Formula & Symmetry & Functional & Remark & Energy of mixing from Zr3Au and Ta3Au in the Pm-3n structure [meV/atom] \\
\hline
ZrTa2Au & Ama2 & RPBE & doubtful: it includes the strain energy of another functional's geometry & 0.266 \\